Computed values

## neutral complex [ReO₂F₃(HF)] in water, geometry: distorted octahedral, multiplicity: 1
ωB97M-V/SMD//B3LYP-D4 with no outer waters results
HOMO level: -12.788 eV
orbital energy of the possibly diffuse LUMO: -1.882 eV
ΔG_solv (implicit solvent): -43.2 kJ mol⁻¹
electric dipole moment: 3.70 D

## reaction of adsorbed Al(CH₃)₂ with adsorbed RhCl(CO)₂ to form adsorbed Al(CH₃)₂Cl and Rh(CO)₂ on Rh(211)
rev-vdW-DF2 results
remark: this method missed its lab check; the barrier may be far too high, as the path may not begin at the reactant's lowest pose; only an estimate, as no saddle converged; further bonds break past the saddle
reaction barrier referenced to the separately adsorbed reactants: 1.48 eV

## Al₂Cu (I4/mcm), unsupported (101) film with a thickness of 0.75 nm, made, 12-atomic-layer slab, Al-terminated on both sides, unrelaxed spacing of 0.34 Å to the subsurface Cu layer, ordered H adlayer of 4.3 atoms/nm² on the top surface
PBEsol on rescaled r2SCAN geometries results
remark: not checked against measurements
E_ads per H atom (vs. ½ H₂, negative = exothermic, ZPE excluded): -0.40 eV

## silicon dangling bond back-bonded to one silicon and two germanium atoms near the interface of HfO₂/SiO₂ on Si₀.₇₅Ge₀.₂₅(001) biaxially strained to match silicon, 0.6 Å into the Si0.75Ge0.25 from interface 4, the lower (001) face of Si0.75Ge0.25 against SiO2, total charge +1, reaction: Si-H + H on an anion → bare Si + H2
HISS results
remark: one path at one site in one model; an end point may not be fully relaxed; the path dips below its end; the same calculation in HSE06 missed its lab check
final-state energy relative to the isolated neutral dangling bond, gas-phase H₂ and a hole at the Si₀.₇₅Ge₀.₂₅ VBM: 0.41 eV

## Hf on Zn's site with added H near the interface of amorphous HfO2 on amorphous InGaZn4O7, 2.1 Å into the amorphous InGaZn4O7 from interface 1
r²SCAN results
remark: one site in one model; binding against interstitial H probably comes from the glass's unlike sites, not an attraction; not checked against measurements
EB, positive when bound, relative to interstitial H 5.8 Å deep in amorphous InGaZn₄O₇, EF at the centre of the amorphous InGaZn₄O₇ gap: 0.57 eV

## rupture of the Si–O bond of Si(NH₂)(OH)₂-OSiH₃ (a model cluster for silicon oxynitride) by a water molecule with the aid of H₃PO₄ in aqueous solution, 3 added explicit waters, c(etchant) = 1 mol/L, along the associative path
ωB97M-V/SMD//B3LYP-D4 results
remark: this method missed its lab check; the change with temperature is unreliable; probably overstates the barrier, as another protonated group would leave first
activation free energy at 80 °C (largest rise from the reactants or any earlier minimum, on or off the pathway): 55.5 kJ mol⁻¹
log10 of the pseudo-first-order Eyring rate constant per bond in s⁻¹ at 80 °C and 1 mol/L etchant: 4.7
activation free energy at 160 °C (largest rise from the reactants or any earlier minimum, on or off the pathway): 69.6 kJ mol⁻¹
log10 of the pseudo-first-order Eyring rate constant per bond in s⁻¹ at 160 °C and 1 mol/L etchant: 4.6

## amorphous InGaZnO₄ cooled from the melt at 3 K/ps, 24 In atoms, non-defective cell, melt-quench realization 3
r²SCAN results
remark: such values missed their lab check, which had only other elements; a learned potential made the glass
average absolute nuclear quadrupole coupling constant C_Q of ¹¹⁵In across all sites: 203 MHz
site-averaged magnitude of the ¹¹⁵In NMR quadrupolar coupling C_Q (9 sites with 5 O in the first coordination shell): 204 MHz
site-averaged magnitude of the ¹¹⁵In NMR quadrupolar coupling C_Q (14 sites with 6 O in the first coordination shell): 195 MHz

## TiN(111) surface with 1 ML of F at the lattice positions of the next N layer, Mo(CO)6 adsorbed, 0.93 nm² surface unit cell
optB88-vdW//r2SCAN+rVV10 results
remark: not checked against measurements
molecular ΔE_ads (negative for binding): -0.50 eV

## Rh6 adsorbed on CH₃-terminated α-cristobalite SiO₂(101) (4.9 Si-CH₃/nm²), lowest-energy structure found, unreacted with the surface
HSE06+D3(BJ)//r2SCAN+rVV10 results
remark: the same calculation in r2SCAN+rVV10 missed its lab check; rests on an intact structure that is metastable against reacting with the surface
Eb/n relative to isolated gas-phase atoms (positive = bound): 2.55 eV
energy to split into supported clusters of 4 and 2 atoms: 3.26 eV

## BF₃ on the (211) surface of iridium
r2SCAN+rVV10//rev-vdW-DF2 results
remark: the same calculation in rev-vdW-DF2 missed its lab check on binding energies
ΔG_ads (harmonic approximation, 200 °C, 10 Pa): 0.67 eV
ΔG_ads (harmonic approximation, 300 °C, 10 Pa): 0.87 eV
ΔG_ads (harmonic approximation, 400 °C, 10 Pa): 1.07 eV

## Al(CH3)2Cl/MgO(100) (clean surface), adsorbed without dissociation, 0.71/nm²
r2SCAN+rVV10 results
sum of the net atomic Bader charges over the adsorbate: -0.06 e
adsorption-induced vacuum level shift: 0.70 eV

## the reaction COH* → CO* + H* on Si-terminated NbSi2(10-12)
optB88-vdW//rev-vdW-DF2 results
remark: not checked against measurements
ΔE_rxn (species adsorbed separately): -0.95 eV

## gas-phase dissociation Si(nPr)F2⁻ → SiF2⁻ + nPr
ωB97M-V//ωB97X-D3(BJ) results
remark: not checked against measurements
ΔE of dissociation at 0 K: 3.02 eV

## Mo(CO)₅ adsorbate on a tetragonal MoSi₂(112) slab with Si termination and a pre-existing Si adlayer of 15.7 atoms/nm², 1.65 nm² surface supercell
r2SCAN+rVV10//rev-vdW-DF2 results
remark: the same calculation in rev-vdW-DF2 missed its lab check on clean surfaces; the search may have missed a lower arrangement of the layer; the layer is metastable
formation energy referenced to solid Mo and gas-phase CH₄, H₂O and H₂: 9.61 eV
weakening of adsorption relative to the clean surface (positive if weaker): -0.08 eV

## benzene adsorbed on bare anatase TiO2(101), adsorbed without dissociation, 0.86/nm²
r2SCAN+rVV10 results
E_def(surface): 0.06 eV
adsorbate contribution to the deformation energy: 0.01 eV
adsorbate-slab interaction energy, excluding deformation energies: -0.68 eV
nonlocal vdW term of the adsorption energy: -0.33 eV

## one O-for-Sc substitution 4.8 Å deep in ScSi(010) with Sc termination, axes c < a < b, O relaxes off the site
rev-vdW-DF2 results
vertical position of O above the clean surface's outermost atoms: -4.07 Å
Δr(O) relative to the lattice site: 2.22 Å
closest oxygen–silicon contact distance: 1.91 Å
closest oxygen–scandium contact distance: 2.09 Å
O Bader charge: -1.43 e
maximal displacement magnitude among host atoms: 0.41 Å

## Langmuir–Hinshelwood reaction between Mo(NH)Cl₂* and H* giving Mo(NH)Cl* and HCl* on Mo/N-terminated beta-Mo₂N(001)
harmonic transition-state theory on rev-vdW-DF2 results
remark: this method missed its lab check on barriers; the saddle is only one stage's, and another may be higher; DFT didn't follow the whole path
log10 of the forward rate coefficient in s⁻¹ per surface site at 200 °C, for unit coverages of the reactants: -13.5
log10 of the forward rate coefficient in s⁻¹ per surface site at 300 °C, for unit coverages of the reactants: -8.9
log10 of the forward rate coefficient in s⁻¹ per surface site at 400 °C, for unit coverages of the reactants: -5.6
log₁₀(k_−1/s⁻¹), reverse step, per site with θ = 1 for each reacting adsorbate, T = 300 °C: 4.6

## beta-Si₃N₄ (P6₃/m), Cᵢ center, total magnetization (μB): 1 for q = +3, 0 for q = +2, metastable minimum for q = +2
DD-r2SCAN + one-dimensional multiphonon theory with HSE06 coupling results
remark: the repulsion is overstated; such values missed their lab check badly, and real capture can be far faster
hole trapping cross-section at room temperature, direct multiphonon mechanism, trap charge +2 before capture: 5.7e-24 cm²

## interstitial O near the interface of amorphous SiO2 on amorphous InGaZnO4, 0.4 Å into the amorphous InGaZnO4 from interface 2, bonded to 1 O + 1 Si at charge +1, bonded to 1 Si + 1 Zn at charge -2, Fermi level at the VBM of amorphous InGaZnO4, against O2 molecules
r²SCAN results
remark: one site in one model; the defect moves or rebonds away from this site; not converged with the cell's size; not checked against measurements
defect formation energy in charge state -2: 2.66 eV

## substitutional N at the O site in a-InGaZnO with In:Ga:Zn = 1:2:1, on a threefold-coordinated O site with Ga (1.82, 1.87 Å) and In (2.08 Å) neighbors in the pristine host
HSE06 (relaxed in HSE06) results
remark: a learned potential made the glass; not checked against measurements, and a related check on crystals missed; the RPA puts such levels lower in energy; one site in one model
(1−/1+) defect level below the bottom of the conduction band: 1.14 eV

## bare Mo(110), MoO2Cl2 adsorbed on a full inhibitor layer of benzenethiol (bound by PhSH → C6H5* + S* + ½ H2; 2.0 per nm²), less one molecule per cell,, 1.54 nm² cell
rev-vdW-DF2//r2SCAN+rVV10 results
remark: not checked against measurements
molecular ΔE_ads (negative for binding): -4.73 eV

## gas-phase dissociation GaMe(OEt)⁻ → GaMe + OEt⁻
ωB97M-V//ωB97X-D3(BJ) results
remark: not checked against measurements
ΔE of dissociation at 0 K: 2.12 eV

## ferroelectric Pca21 HfO₂ with the La_Hf–V_O pair at a head-to-tail 90° (011) domain wall, a twin that exchanges b and c, by the operation (a,c,b), charge +1, defect at (0, 0, 0) and (0.25, -0.25, -0.25) of the non-polar parent's cell, 3-fold O site, one defect per 74 Å² of wall, wall moving with oxygen staying in its cation tetrahedron
r2SCAN+rVV10 results
remark: not checked against measurements
energy barrier for moving the defect-free domain wall over the same wall area: 0.069 eV

## gas-phase reaction IF5 → IF4 + F
PBE0-D3(BJ) results
remark: not checked against measurements
bond dissociation enthalpy (BDE) at 298 K: 365.0 kJ mol⁻¹
entropy of reaction, ΔS_rxn (T = 298 K, P = 1 bar): 158 J/(mol K)